orthorhombic SrMg₅Pd₂ (Immm, No. 71), (010) slab, 4.1 Å thick / r2SCAN / E_surf 0.79 J m-2
monoclinic Au₈In₃ (C2/m, No. 12) / r²SCAN+SOC / D(E) averaged from about 0.4 eV below to about 0.4 eV above EF 0.260 states/eV per atom
AgSnMnTe3, (001) film, about 9 Å thick (on the ordered crystal's own axes) / r2SCAN / D(E) averaged from about 0.2 eV below to about 0.2 eV above EF 0.234 states/eV per atom / degree of spin polarisation around EF 81.54 % / largest local magnetic moment (spin contribution) 4.246 μ_B
trigonal HfZrS₃Te (P3̄m1, No. 164), V_Zr⁰, 36-atom cell, chemical potentials of the pure elements / r²SCAN+D3(BJ) (remark: doubtful) / E_form 5.04 eV
orthorhombic V₃C (Pmmn, No. 59), (100) slab, 6.2 Å thick / LDA (remark: doubtful: it includes the strain energy of another functional's geometry) / E_surf 3.10 J m-2
tetragonal CsKAg₂F₆ (I422, No. 97) / LAK (remark: doubtful: it includes the strain energy of another functional's geometry) / E_mix (ref. CsAgF₃ and KAgF₃, both I4/mcm) 5.586 meV per atom
SrPbSe2 (R-3m), neutral O interstitial, 28-atom cell / MGGAC / computed largest Eg near the Fermi energy 2.118 eV / computed occupied-unoccupied gap 2.118 eV
tetragonal Pt₈Pd (I4/mmm, No. 139), (110) slab, 17.6 Å thick / HSE06 / computed bandgap 0.00 eV
rhombohedral Ba₂LaTaO₆ (R3̄, No. 148), Y_Ta, site fraction 1/4 / DSH / computed largest Eg near the Fermi energy 3.171 eV / cell spin magnetic moment 2 μ_B / largest local magnetic moment (spin contribution) 0.317 μ_B
rhombohedral In₂GaAs₃ (R3, No. 146), Al_Ga (site 1 of 2), site fraction 1/4 / PBEsol / energy of substitution -0.27 eV
monoclinic HfZrAs₂S₂ (C2, No. 5) / optB88-vdW / D(E) averaged from about 0.4 eV below to about 0.4 eV above EF 0.181 states/eV per atom
tetragonal TiNbMoZn (P4mm, No. 99), (110) slab, 9.2 Å thick / r2SCAN / E_vac − EF 4.59 eV
tetragonal YCoAl₅ (P4/mmm, No. 123) / AM05 / D(E) averaged from about 0.4 eV below to about 0.4 eV above EF 0.317 states/eV per atom
tetragonal MoCoNi₂ (I4/mmm, No. 139), (100) slab, 5.2 Å thick / EAM (force field) / E_surf 1.90 J m-2
tetragonal CaTi₂Ir₂ (I4/mmm, No. 139), (100) slab, 8.4 Å thick / PBEsol / D(E) averaged from about 0.2 eV below to about 0.2 eV above EF 1.021 states/eV per atom
tetragonal La₅InSe₄ (I4/m, No. 87), (100) slab, 9.7 Å thick / PBEsol / E_surf 0.83 J m-2